First-principles data

[rev-vdW-DF2] H-capped (001) face of silicon with 2×1 periodicity, band of the bend of SiH bonded to B and two Si (mixed with the rock of BH2 bonded to two Si; the higher in wavenumber of 2 such; one mode per cell) at the reacting site after the step BH3(g) + H* → BH2* + H2(g) (at a surface Si atom), computational cell 2.4 nm² in area (remark: the product may have lower forms): harmonic frequency = 607 cm-1